Calculated properties

Ba2InO3F in P4/nmm; HISS; cell volume per atom: 17.1 Å³ per atom
monoclinic CsKBe₂Br₆ in Cm, biaxial ε_∥ = +1.5%, (100) plane; DFT-PBEsol; cell volume per atom: 32.1 Å³ per atom
chalcopyrite MgSnAs₂; PET-OMAD-S (machine-learned potential); cell volume per atom: 27.6 Å³ per atom
tetragonal LaNiPdAs₂ in I4̄m2, biaxial ε_∥ = +1%, (110) plane; DFT-HSE06; cell volume per atom: 18.4 Å³ per atom